DFT results

| Formula | System | Theory | Remark | Shortest O–O bond [Å] | Largest bond length d(O–O) [Å] | Perpendicular height above the outermost heavy atom of the adsorbate-free substrate [Å] |
|---|---|---|---|---|---|---|
| α-cristobalite SiO2(101) with 4.9 single silanols per nm² | O atom (in C5H5O3Ru; bonded to 2 O) of the adsorbed product of the step O-Ru(C5H5)* + O3 → O-Ru(C5H5O3)* (earlier: RuCp2 binds at O-H and loses Cp as CpH), coverage 0.61 per nm² | r²SCAN+rVV10 | the product may have lower forms | 1.44 | 1.45 | 3.1 |